Simulation summary

Crystal & Symmetry & System & Method & Volume per atom [Å3/atom] \\
\hline
Sc$_{4}$Te$_{2}$Se & R$\bar{3}$m, rhombohedral & -1% isotropic strain within the (0001) plane & PET-OMAD-S (machine-learned potential) & 23.2 \\
SnSi2Ge3 & C222 & +2% biaxial strain in the (001) plane & GFN1-xTB (tight binding) & 24.8 \\